Computed values

* CoCr₂Ga (Fm3̄m, cubic), under 4.5 GPa: SevenNet-l3i5 (machine-learned potential) volume 12.1 A^3/atom